DFT results

Task: estimate the r²SCAN result for 119Sn Mössbauer spectroscopy of SnCrZnS₄ (space group Imma).
Answer: δ(Sn) relative to CaSnO₃ or SnO₂ 2.30 mm/s, quadrupolar splitting for Sn 0.15 mm/s, principal EFG component V_zz at the Sn site -1.74 ×10²¹ V/m² and electric field gradient asymmetry η at the tin nucleus 0.34

Q: What does r²SCAN give for 119Sn Mössbauer spectroscopy of SnAl₂Zr₅ (space group I4/mcm)?
A: The δ(Sn) relative to CaSnO₃ or SnO₂ is 1.62 mm/s, the quadrupolar splitting for Sn is -0.07 mm/s, the principal EFG component V_zz at the Sn site is 0.84 ×10²¹ V/m² and the electric field gradient asymmetry η at the tin nucleus is 0.19.

Q: What does r²SCAN give for 119Sn Mössbauer spectroscopy of Sn₁₂Pt₄Sr (space group Im3̄)?
A: The δ(Sn) relative to CaSnO₃ or SnO₂ is 2.16 mm/s, the quadrupolar splitting for Sn is -0.87 mm/s, the principal EFG component V_zz at the Sn site is 9.13 ×10²¹ V/m² and the electric field gradient asymmetry η at the tin nucleus is 0.97.

Q: What does r²SCAN give for 119Sn Mössbauer spectroscopy of SnGaIn₄ (space group C2/m)?
A: The δ(Sn) relative to CaSnO₃ or SnO₂ is 2.63 mm/s, the quadrupolar splitting for Sn is -0.07 mm/s, the principal EFG component V_zz at the Sn site is 0.76 ×10²¹ V/m² and the electric field gradient asymmetry η at the tin nucleus is 0.51.

Q: What does r²SCAN give for the 119Sn Mössbauer spectrum of NaPuSn2Cl8 (space group P-1)?
A: The δ(Sn) relative to CaSnO₃ or SnO₂ is 4.13 mm/s, the quadrupolar splitting for Sn is 0.89 mm/s, the principal EFG component V_zz at the Sn site is -10.7 ×10²¹ V/m² and the electric field gradient asymmetry η at the tin nucleus is 0.14.

Q: What does r²SCAN give for 119Sn Mössbauer spectroscopy of Sn₂PO₄Cl (space group Ama2)?
A: The δ(Sn) relative to CaSnO₃ or SnO₂ is 3.77 mm/s, the quadrupolar splitting for Sn is 1.49 mm/s, the principal EFG component V_zz at the Sn site is -17.9 ×10²¹ V/m² and the electric field gradient asymmetry η at the tin nucleus is 0.18.

Task: estimate the r²SCAN result for 119Sn Mössbauer spectroscopy of Sn₂AuPd₄Ca (space group R3̄m).
Answer: δ(Sn) relative to CaSnO₃ or SnO₂ 1.66 mm/s, quadrupolar splitting for Sn -0.50 mm/s, principal EFG component V_zz at the Sn site 6.03 ×10²¹ V/m² and electric field gradient asymmetry η at the tin nucleus 0.00

Q: What does r²SCAN give for 119Sn Mössbauer spectroscopy of SnVLa (space group P4/nmm)?
A: The δ(Sn) relative to CaSnO₃ or SnO₂ is 1.73 mm/s, the quadrupolar splitting for Sn is -0.17 mm/s, the principal EFG component V_zz at the Sn site is 2.08 ×10²¹ V/m² and the electric field gradient asymmetry η at the tin nucleus is 0.00.

Task: estimate the r²SCAN result for the 119Sn Mössbauer spectrum of Rh4In3Sn (space group I4/mmm).
Answer: δ(Sn) relative to CaSnO₃ or SnO₂ 1.28 mm/s, quadrupolar splitting for Sn 0.30 mm/s, principal EFG component V_zz at the Sn site -3.59 ×10²¹ V/m² and electric field gradient asymmetry η at the tin nucleus 0.00

Q: What does r²SCAN give for 119Sn Mössbauer spectroscopy of VSnSe₂ (space group P6̄m2)?
A: The δ(Sn) relative to CaSnO₃ or SnO₂ is 3.10 mm/s, the quadrupolar splitting for Sn is -1.06 mm/s, the principal EFG component V_zz at the Sn site is 12.8 ×10²¹ V/m² and the electric field gradient asymmetry η at the tin nucleus is 0.09.

Q: What does r²SCAN give for 119Sn Mössbauer spectroscopy of ordered Y₄Sn₀.₅Ge₂.₅ (space group I4̄)?
A: The δ(Sn) relative to CaSnO₃ or SnO₂ is 1.85 mm/s, the quadrupolar splitting for Sn is -0.63 mm/s, the principal EFG component V_zz at the Sn site is 7.57 ×10²¹ V/m² and the electric field gradient asymmetry η at the tin nucleus is 0.00.

Task: estimate the r²SCAN result for 119Sn Mössbauer spectroscopy of Sn₃Cu₃S₈ (space group R3̄m).
Answer: δ(Sn) relative to CaSnO₃ or SnO₂ 1.29 mm/s, quadrupolar splitting for Sn -0.41 mm/s, principal EFG component V_zz at the Sn site 4.85 ×10²¹ V/m² and electric field gradient asymmetry η at the tin nucleus 0.25